Computed values

Compound & System & Functional & Remark & Conduction band minimum below the vacuum level [eV] \\
\hline
ZrSSe & nanosheet & PBE & - & 5.29 \\
W$_{3}$S$_{4}$Se$_{2}$ & nanosheet & PBE & doubtful & 3.24 \\
GeBiSbTe4 & sheet & r2SCAN & doubtful & 4.65 \\
germanium(II) selenide & nanosheet, under an in-plane biaxial strain of +2% & LDA & - & 3.69 \\
SnPbSSe & nanosheet, under an in-plane biaxial strain of +0.75% & HSE06@PBE & doubtful & 3.22 \\
BiSbSTe$_{2}$ & nanosheet & PBE & doubtful & 5.41 \\
magnesium diiodide & nanosheet, +1.6% in-plane uniaxial strain perpendicular to the shortest lattice vector & MS2 & - & 2.55 \\
arsenic(III) selenide & nanosheet & PBE & - & 4.51 \\
ordered W$_{0.5}$Mo$_{0.5}$S$_{1.25}$Se$_{0.75}$ & nanosheet & HSE06 & doubtful & 3.73 \\
vanadia & nanosheet, under an in-plane biaxial strain of +0.75% & revPBE & - & 6.87 \\
SnSe & sheet, -1% biaxial strain in its plane & HSE06@PBE & - & 3.26 \\
PdPtSe$_{2}$S$_{2}$ & nanosheet, uniaxial strain of +1.5% parallel to the shortest primitive vector & HSE06@PBE & - & 3.96 \\
CdZnCl4 & sheet, +2% biaxial strain in its plane & PBE & - & 4.07 \\
SnS2 & sheet, +3% biaxial strain in its plane & PBEsol+D3(BJ) & - & 5.35 \\
CdSn$_{3}$O$_{4}$ & nanosheet, uniaxial strain of +2% in the sheet plane, transverse to the shortest primitive vector, no Poisson relaxation & LDA & doubtful & 2.53 \\
plumbous oxide & nanosheet, under an in-plane biaxial strain of +1% & HSE06 & - & 1.80 \\
gallium germanium telluride & nanosheet & LDA & - & 4.13 \\
MgZnPI & sheet, +3% uniaxial strain in its plane, at right angles to a shortest lattice vector & PW91 & doubtful & 2.19 \\
gallium monoselenide & nanosheet & LDA & - & 3.89 \\
GaTe & sheet, +2.4% biaxial strain in its plane & PBEsol & - & 3.93 \\
VSSe & sheet & PBE & doubtful & 5.76 \\
TiF3 & sheet & r2SCAN & - & 4.74 \\
arsenic & nanosheet & HSE06 & doubtful: this k-mesh is coarse for a metal & 3.60 \\
hafnium(IV) sulfide & nanosheet & HSE06@PBE & - & 4.74 \\